Pa2Mo (space group I4/mcm) by r2SCAN+rVV10 → E<sub>f</sub> 0.14 eV/atom
Ba<sub>2</sub>MgZn<sub>2</sub> (space group P4/mbm) by DFT (PBEsol) → E<sub>f</sub> -0.09 eV/atom
rhombohedral perovskite LaAlO<sub>3</sub> by r2SCAN+rVV10 → E<sub>f</sub> -3.69 eV/atom; vs lab value: formation enthalpy = -3588 kJ/mol for La2Al2O6 (298 K)
La<sub>8</sub>Ni<sub>4</sub>Zn<sub>2</sub>Sn<sub>2</sub>H (space group I-42m), no spin by DFT (r2SCAN) → E<sub>f</sub> -0.45 eV/atom